Computed values

post-perovskite Mn2O3 by MS0 (remark: doubtful: the gap is so narrow that the bands may be crossed or inverted) → theoretical VBM–CBM gap 0.14 eV [expt.: Mn2O3 (ζ, perovskite, P-1): band gap 0.45 eV (direct)]
AlAs, under biaxial strain of -3% in the (001) plane, other dimensions fixed by GW (G0W0 from PBE) → theoretical VBM–CBM gap 1.87 eV [expt.: unstrained AlAs (F-43m): band gap 2.16 eV (approximate)]
orthorhombic SiSe2 (Ibam), +3% biaxial strain in the (001) plane by HSE06@PBE → theoretical VBM–CBM gap 2.80 eV [expt.: unstrained SiSe2 (phase not stated): band gap 2.4 eV]
Pb2ScBiO6 (Fm-3m), constrained to the Pb2ScNbO6 lattice by DD-RSH-CAM → theoretical VBM–CBM gap 4.74 eV